## wurtzite ZnO, Vac$_{\mathrm{O}}$–Vac$_{\mathrm{Zn}}$, charge +2, spin 1, about Cs symmetry, nucleus: Zn with 4 O at 1.94 to 2.01 Å, 2.01 Å from the atom with the most spin, mean of 2 alike, the higher in isotropic coupling's size of 2 such
PBEsol on HSE06 geometries results
remark: the isotropic part lacks core polarization
isotropic ⁶⁷Zn hyperfine coupling a: -7.42 MHz
axial ⁶⁷Zn hyperfine coupling b (A∥ = a + 2b): 1.10 MHz